Q: What does PET-MAD-S 1.6 (machine-learned potential) give for Nb2AsP [Pc]?
A: The energy relative to the Cc ordering is 12.35 meV atom⁻¹.

Task: estimate the r2SCAN result for Ga2AlSb3 [Cm] (Imm2 order).
Answer: energy relative to the Cc ordering 0.052 meV atom⁻¹

Task: estimate the LDA result for ScInAlN3 [P2_1].
Answer: energy relative to the Cc ordering 0.171 meV atom⁻¹

Task: estimate the BLYP result for TaNb2P3 [Fdd2].
Answer: energy relative to the Cc ordering 0.040 meV atom⁻¹

Task: estimate the revPBE result for AlGa2N3 [Cm] (remark: doubtful: it includes the strain energy of another functional's geometry).
Answer: energy relative to the Cc ordering 3.929 meV atom⁻¹

Task: estimate the PBEsol result for SnSi2Ge3 [Cm] (Imm2 order).
Answer: energy relative to the Cc ordering 3.193 meV atom⁻¹

Q: What does revPBE give for YGaAlN3 [P2_1] (remark: doubtful: it includes the strain energy of another functional's geometry)?
A: The energy relative to the Cc ordering is -0.172 meV atom⁻¹.

Task: estimate the SevenNet-l3i5 (machine-learned potential) result for Cu2SnS3 [Cm] (Imm2 order).
Answer: energy relative to the Cc ordering 0.414 meV atom⁻¹

Task: estimate the SevenNet-l3i5 (machine-learned potential) result for CrMoN2 [P-3m1] (P-3m1 order with 25% unlike pairs) (remark: doubtful: the cells may differ in a second way, such as a distortion that only some of them made, so their differences needn't come from the stated change).
Answer: energy relative to the Cc ordering 30.42 meV atom⁻¹